First-principles data

ordered WS0.75Se1.25 (Pm) by MACE-MPA-0+D3(BJ) (machine-learned potential) -> volume per atom 20 A^3/atom
PtMoSe3Te (P3m1) by PBE+D3(BJ) -> volume per atom 21 A^3/atom
HfGeSi2O8 (I-4) by DFT-PBEsol -> volume per atom 9 A^3/atom
Cu2HgSnS4 (I-42m) by LDA+U -> volume per atom 20 A^3/atom